DFT results

hexagonal ScRh6SiAs3 (P-6m2) by r2SCAN meta-GGA → average Bader volume of Sc 11.4 Å^3, average Bader volume of Rh 15.9 Å^3, average Bader volume of Si 9.6 Å^3, average Bader volume of As 15.7 Å^3
Sc4ZrAl (Cmmm) by r2SCAN meta-GGA → plasma energy 2.35 eV, root-mean-square Fermi velocity 2.14 ×10⁵ m/s, ρ_0 × λ 20.5 ×10⁻¹⁶ Ω m², lowest free-carrier plasma energy 2.02 eV, maximum plasma energy ħω_p 2.68 eV, resistivity–mean free path product along the best axis 16.4 ×10⁻¹⁶ Ω m²
orthorhombic RbVCl5 (Imm2) by r2SCAN+U+rVV10 → EFG V_zz (Rb) -2.73 ×10²¹ V/m², (V_xx − V_yy)/V_zz at the Rb site 0.62, unsigned quadrupole coupling constant (QCC) of Rb 8.83 MHz, maximum rubidium nuclear quadrupole resonance (NQR) frequency 4.69 MHz, EFG V_zz (V) 9.44 ×10²¹ V/m², (V_xx − V_yy)/V_zz at the V site 0.72
YCdIn (P63mc) by r2SCAN meta-GGA → plasma energy 2.23 eV, root-mean-square Fermi velocity 5.76 ×10⁵ m/s, ρ_0 × λ 58.3 ×10⁻¹⁶ Ω m², lowest free-carrier plasma energy 1.53 eV, maximum plasma energy ħω_p 2.51 eV, resistivity–mean free path product along the best axis 46.7 ×10⁻¹⁶ Ω m²
orthorhombic Mn2Ni5Al (Fmmm) by r2SCAN meta-GGA → magnetic moment per atom 0.00 μB per atom
triclinic LiSrP3O9 (P-1) by r2SCAN shifted to the HSE06 gap → real part of the refractive index at 589 nm with the electric field 30° off the a axis 1.58, principal index of refraction at λ = 589 nm with vibration direction 42° from c 1.60, refractive index for 589 nm light polarised at an angle of 44° to the b-axis 1.62
tetragonal LaPtAuSi2 (P4/nmm) by r2SCAN meta-GGA → d_NN(Pt–Si) 2.43 Å, d_NN(Au–Si) 2.61 Å, d_NN(La–Si) 3.26 Å
Ho4Rh7Ge6 (Im-3m) by r2SCAN meta-GGA → d_NN(Rh–Ge) 2.55 Å, d_NN(Ho–Rh) 2.94 Å